Computed values

At the r²SCAN+rVV10 level, the ordered ZnSnSb$_{1.5}$P$_{0.5}$(0 0 1) surface in C2 (outermost layer half a plane of Sb, subsurface Zn, from the bulk band edges) shows a VBM depth below vacuum of 4.55 eV. At the r²SCAN with HSE06 band edges level, Si on P's site in RuAsP in Pmn21 (in the growth that favours it most) shows a defect formation enthalpy with the Fermi energy at midgap of 0.88 eV. At the HSE06 level, a Zn vacancy in CuZn$_2$AlS$_4$ in I$\bar{4}$2m (remark: further charges may be stable) shows a (0/−1) defect level above the top of the valence band of 0.47 eV, a (0/−1) defect level below the bottom of the conduction band of 2.61 eV, a (−1/−2) defect level above the top of the valence band of 0.96 eV and a (−1/−2) defect level below the bottom of the conduction band of 2.12 eV. According to r2SCAN, the CaAl$_2$Ge$_2$(0001) surface in P$\bar{3}$m1 (outermost layer Al, subsurface Ge) has a scalar surface stress ½ Tr f (positive if tensile) of 0.1 N/m. According to r2SCAN, the (001) surface of Y5Mg4Pd in P4/mmm (ending in Y over Pd and, on the other side, ending in Mg over Y, Mg, Y and Mg) has a mean surface excess energy per unit area of 0.95 J m⁻² and an average tensile surface stress (τ$_{11}$ + τ$_{22}$)/2 of 1.3 N/m. At the r2SCAN level, the ordered CuGaSe$_{1.5}$S$_{0.5}$(1 1 0) surface in C2 (outermost layer S, subsurface Ga and, on the other side, outermost layer Cu, subsurface Se) shows a mean surface excess energy per unit area of 0.51 J m⁻² and an average tensile surface stress (τ$_{11}$ + τ$_{22}$)/2 of -0.1 N/m. According to r²SCAN with HSE06 band edges, a substitutional Li impurity at the Ca site in Ca$_4$Ta$_2$O$_9$ in P2$_1$/c (4e (0.38, 0.02, 0.07)) (remark: further charges may be stable) has a (0/−1) defect level above the top of the valence band of 1.26 eV and a (0/−1) defect level below the bottom of the conduction band of 4.32 eV. At the r²SCAN+rVV10 level, the Sm(NH$_2$SO$_3$)$_3$·H$_2$O(1 0 0) surface in P$\bar{1}$ (outermost layer half a plane of O, subsurface O) (remark: 4f levels left out) shows an energy of occupied surface states above the valence band maximum of 0.26 eV and a scalar surface stress ½ Tr f (positive if tensile) of 0.6 N/m. At the r2SCAN level, a randomly mixed alloy of Fe$_{0.031}$B$_{0.969}$As in F$\bar{4}$3m shows a formation energy of -0.06 eV atom⁻¹. According to HSE06, a substitutional Cl impurity at the O site in RbLuO$_2$ in R$\bar{3}$m (remark: further charges may be stable) has a (+1/0) defect level above the top of the valence band of 4.98 eV and a (+1/0) defect level below the bottom of the conduction band of 0.04 eV. At the RPA+ on HSE06's orbitals level, Sb migration by the interstitial mechanism in BN (zinc-blende, charge -1) (remark: In earlier runs, with structures that HSE06 relaxed itself, its barrier was 5.65 eV, so r2SCAN's may not suit this or the later methods; this method missed its lab check) shows a migration energy barrier for 3D percolation of 5.58 eV. At the r²SCAN with HSE06 band edges level, Mg vacancy in CaMg2N2 in P-3m1 shows a spectral width of the emission at room temperature (e⁻ capture, initial q = -1) of 0.47 eV.